| compound | space group | system | method | result |
|---|---|---|---|---|
| AgCuZnSiTe4 | No. 82 | H_i | the study of a defect (r2SCAN, against HSE06's band edges) | E_form (mid-gap Fermi level, growth conditions favoring the defect) 1.56 eV |
| InAlS3 | No. 169 | Be_Al | the study of a defect (r2SCAN, against HSE06's band edges) | E_form (mid-gap Fermi level, growth conditions favoring the defect) 0.62 eV |
| Cs3AgCu2Te2S | No. 63 | Ni_Cu | the study of a defect (r2SCAN, against HSE06's band edges) | E_form (mid-gap Fermi level, growth conditions favoring the defect) 0.78 eV |
| CuBe2AlTe4 | No. 82 | H_i | the study of a defect (r2SCAN+rVV10, against HSE06's band edges) | E_form (mid-gap Fermi level, growth conditions favoring the defect) 1.49 eV |
| YSc2SbO7 | No. 63 | Cl_i | the study of a defect (r2SCAN, against HSE06's band edges) | E_form (mid-gap Fermi level, growth conditions favoring the defect) 5.94 eV; chlorine interstitial defect formation energy relative to the pure element, with the Fermi level at midgap 4.74 eV |
| Mg2CdBe2Te5 | No. 5 | P_Te | the study of a defect (r2SCAN+rVV10, against HSE06's band edges, with one trapped carrier's self-interaction removed) | E_form (mid-gap Fermi level, growth conditions favoring the defect) 0.47 eV |
| BeGeN2 | Pna21 | C on N's site | the study of a defect (r2SCAN, against HSE06's band edges) | E_form (mid-gap Fermi level, growth conditions favoring the defect) 2.31 eV |
| Be3SeS2 | Pmn21 | interstitial H | the study of a defect (r2SCAN, against HSE06's band edges) | E_form (mid-gap Fermi level, growth conditions favoring the defect) 2.52 eV |
| CuHgBe2GaTe5 | No. 20 | H_i | the study of a defect (r2SCAN+rVV10, against HSE06's band edges) | E_form (mid-gap Fermi level, growth conditions favoring the defect) 1.41 eV |
| BeHgGe2As4 | I-4 | interstitial H | the study of a defect (r2SCAN+rVV10, against HSE06's band edges) | E_form (mid-gap Fermi level, growth conditions favoring the defect) 1.70 eV |
| Cu2ZnSiSe4 | Pmn21 | Ni on Cu's site | the study of a defect (r2SCAN, against HSE06's band edges) | E_form (mid-gap Fermi level, growth conditions favoring the defect) 1.11 eV |
| Ca9Sb2(BO3)3As | No. 193 | N_O | the study of a defect (r2SCAN, against HSE06's band edges, with one trapped carrier's self-interaction removed) | E_form (mid-gap Fermi level, growth conditions favoring the defect) 0.93 eV |
| Lu2Ge2O7 | P41212 | interstitial Cl | the study of a defect (r2SCAN, against HSE06's band edges) | E_form (mid-gap Fermi level, growth conditions favoring the defect) 3.82 eV; chlorine interstitial defect formation energy relative to the pure element, with the Fermi level at midgap 2.62 eV |
| Li5Ba6Cu5MgGe4Si2S24 | No. 1 | P_S | the study of a defect (r2SCAN, against HSE06's band edges) | E_form (mid-gap Fermi level, growth conditions favoring the defect) 0.99 eV; acceptor-related photoluminescence band maximum ħω_max 1.69 eV |
| BeAl2SiN4 | No. 121 | Cu_i | the study of a defect (r2SCAN, against HSE06's band edges) | E_form (mid-gap Fermi level, growth conditions favoring the defect) 2.84 eV; copper interstitial defect formation energy relative to the pure element, with the Fermi level at midgap 2.84 eV |
| KLa2AuO4 | No. 164 | H_i | the study of a defect (r2SCAN, against HSE06's band edges) | E_form (mid-gap Fermi level, growth conditions favoring the defect) 1.43 eV |